Simulation summary

RbNaSnTe5 (I4/mcm); a photodiode's simulation (drift-diffusion, with HSE06's gap and carriers and r²SCAN+rVV10's spectrum); bandwidth (BW) as a photodiode: 16.49 GHz; bandwidth-efficiency product (BEP): 16.49 GHz; saturation photocurrent per unit area: 18170.0 A/cm²; quantum efficiency η at λ = 940 nm: 100 %
Zn2GeS4 (I-4), wavelength: 580, thickness: 500, diameter: 5, bias: 0, gap: HSE06, bands: semilocal; a photodiode's simulation (drift-diffusion, with HSE06's gap and AMSET on r²SCAN's bands) (remark: for evenly absorbed light, since the calculation absorbs none); bandwidth (BW) as a photodiode: 15.33 GHz; saturation photocurrent per unit area: 4991.0 A/cm²
MgHgTe2 (I-42d), wavelength: 355, thickness: 2000, diameter: 80, bias: 5, gap: HSE06, bands: semilocal; a photodiode's simulation (drift-diffusion, with HSE06's gap and AMSET on r²SCAN's bands); bandwidth (BW) as a photodiode: 7.10 GHz; quantum efficiency η at λ = 355 nm: 100 %; bandwidth-efficiency product (BEP): 7.10 GHz; saturation photocurrent per unit area: 517.5 A/cm²
Cs2Zr(BO3)2 (R-3m); a photodiode's simulation (drift-diffusion, with HSE06's gap and AMSET on r²SCAN's bands); bandwidth (BW) as a photodiode: 1.828 GHz; bandwidth-efficiency product (BEP): 0.04 GHz; saturation photocurrent per unit area: 701.6 A/cm²; quantum efficiency η at λ = 213 nm: 2 %
Ba3Hf2O7 (I4/mmm); a photodiode's simulation (drift-diffusion, with HSE06's gap and AMSET on r²SCAN's bands); bandwidth (BW) as a photodiode: 2.28 GHz; bandwidth-efficiency product (BEP): 2.28 GHz; saturation photocurrent per unit area: 505.9 A/cm²; quantum efficiency η at λ = 193 nm: 100 %
CdSbS2Cl (Pnma); a photodiode's simulation (drift-diffusion, with HSE06's gap and AMSET on r²SCAN's bands); bandwidth (BW) as a photodiode: 1.64 GHz; bandwidth-efficiency product (BEP): 1.64 GHz; saturation photocurrent per unit area: 287.4 A/cm²; quantum efficiency η at λ = 355 nm: 100 %
SrGa2Br6 (R3); a photodiode's simulation (drift-diffusion, with HSE06's gap and AMSET on r²SCAN's bands) (remark: for evenly absorbed light, since the calculation absorbs none); bandwidth (BW) as a photodiode: 0.11 GHz; saturation photocurrent per unit area: 16.0 A/cm²
CaCu2O4 (I41/a); a photodiode's simulation (drift-diffusion, with HSE06's gap and AMSET on r²SCAN+U's bands) (remark: for evenly absorbed light, since the calculation absorbs none); bandwidth (BW) as a photodiode: 0.30 GHz; saturation photocurrent per unit area: 62.1 A/cm²